Computed values

| formula | case | theory | remark | result |
|---|---|---|---|---|
| HfO$_2$ in the tetragonal P42/nmc structure with Al replacing 6.25% of the cations, charge-balanced by vacancies on 1.56% of the O sites | film constrained in plane to the (001) net of the polar phase, biaxially strained by 0%, own lowest-energy orientation, alloy modeled by one Hf$_{30}$Al$_2$O$_{63}$ SQS | r2SCAN+rVV10 | the tetragonal cell is distorted, and is tetragonal only on average | ECN(Al) 4.0; average length of bonds to Al 1.792 Å; ECN(Hf) 6.5; average length of bonds to Hf 2.124 Å; ECN(O) 3.1; average length of bonds to O 2.096 Å |
| wurtzite AlN with Be on 25% of the cation sites and Si on 25% of the cation sites | stress-free, one quasi-random Al24Be12Si12N48 cell | r2SCAN+rVV10 | - | ECN(Al) 3.9; average length of bonds to Al 1.869 Å; ECN(Be) 3.7; average length of bonds to Be 1.782 Å; ECN(Si) 3.9; average length of bonds to Si 1.754 Å |
| monoclinic (P21/c) ZrO2 with Al on 6.25% of the cation sites, Y on 6.25% of the cation sites and compensating vacancies on 3.12% of the O sites | stress-free, one quasi-random Zr28Al2Y2O62 cell | r2SCAN+rVV10 | - | ECN(Al) 5.2; average length of bonds to Al 1.914 Å; ECN(Zr) 6.5; average length of bonds to Zr 2.132 Å; ECN(Y) 6.8; average length of bonds to Y 2.262 Å |
| zb-Al$_{0.75}$Sc$_{0.25}$N supercell with Be substituted at 18.8% of the cation positions and 6.25% of the N positions emptied to compensate | fully relaxed, single Al$_{27}$Sc$_{12}$Be$_9$N$_{45}$ SQS | r2SCAN+rVV10 | - | ECN(Al) 3.9; average length of bonds to Al 1.896 Å; ECN(Sc) 3.6; average length of bonds to Sc 2.058 Å; ECN(Be) 3.2; average length of bonds to Be 1.712 Å |
| h-BN-like Al$_{0.67}$Sc$_{0.33}$N with 8.33% B substitution on the cation sublattice, layers constrained to be planar | epitaxially strained to the (0001) plane of the wurtzite phase at +3% biaxial strain, single Al$_{28}$Sc$_{16}$B$_4$N$_{48}$ SQS | r2SCAN+rVV10 | - | ECN(Al) 4.0; average length of bonds to Al 1.936 Å; ECN(Sc) 4.5; average length of bonds to Sc 2.099 Å; ECN(B) 2.5; average length of bonds to B 1.459 Å |
| monoclinic HfO$_2$ of space group P21/c doped with Al at a 3.12% cation-site fraction and F at a 1.56% anion-site fraction | fully relaxed, single Hf$_{31}$AlO$_{63}$F SQS | r2SCAN+rVV10 | - | ECN(Al) 5.3; average length of bonds to Al 1.930 Å; ECN(Hf) 6.7; average length of bonds to Hf 2.123 Å; ECN(O) 3.4; average length of bonds to O 2.117 Å |
| Be-Zr co-doped wurtzite AlN with 16.7% Be and 16.7% Zr on the cation sites | fully relaxed, single Al$_{32}$Be$_8$Zr$_8$N$_{48}$ SQS | r2SCAN+rVV10 | - | ECN(Al) 4.0; average length of bonds to Al 1.895 Å; ECN(Be) 3.6; average length of bonds to Be 1.809 Å; ECN(Zr) 4.0; average length of bonds to Zr 2.061 Å |
| HfO$_2$, tetragonal, S.G. P42/nmc, cation sites 6.25% Al and 6.25% Nb | film constrained in plane to the (001) net of the polar phase, biaxially strained by +2%, own lowest-energy orientation, alloy modeled by one Hf$_{28}$Al$_2$Nb$_2$O$_{64}$ SQS | r2SCAN+rVV10 | the tetragonal cell is distorted, and is tetragonal only on average | ECN(Al) 4.0; average length of bonds to Al 1.803 Å; ECN(Hf) 6.1; average length of bonds to Hf 2.112 Å; ECN(Nb) 5.5; average length of bonds to Nb 1.993 Å |
| zinc blende AlN with Er on 41.7% of the cation sites | stress-free, one quasi-random Al28Er20N48 cell | r2SCAN+rVV10 | - | ECN(Al) 4.0; average length of bonds to Al 1.926 Å; ECN(Er) 4.0; average length of bonds to Er 2.213 Å; ECN(N) 3.4; average length of bonds to N 1.990 Å |
| Li-Si co-doped wurtzite AlN with 12.5% Li and 25% Si on the cation sites | fully relaxed, single Al$_{30}$Si$_{12}$Li$_6$N$_{48}$ SQS | r2SCAN+rVV10 | - | ECN(Al) 3.8; average length of bonds to Al 1.872 Å; ECN(Li) 3.9; average length of bonds to Li 1.982 Å; ECN(Si) 3.8; average length of bonds to Si 1.765 Å |
| Dy-substituted wurtzite AlN (25% cation-site substitution) | fully relaxed, single Al$_{36}$Dy$_{12}$N$_{48}$ SQS | r2SCAN+rVV10 | - | ECN(Al) 3.9; average length of bonds to Al 1.914 Å; ECN(Dy) 4.1; average length of bonds to Dy 2.228 Å; ECN(N) 3.5; average length of bonds to N 1.943 Å |
| polar orthorhombic (Pca21) ZrO2 with Al on 6.25% of the cation sites and compensating vacancies on 1.56% of the O sites | (001) film at -2% biaxial strain, one quasi-random Zr30Al2O63 cell | r2SCAN+rVV10 | - | ECN(Al) 5.2; average length of bonds to Al 1.905 Å; ECN(Zr) 6.6; average length of bonds to Zr 2.127 Å; ECN(O) 3.3; average length of bonds to O 2.109 Å |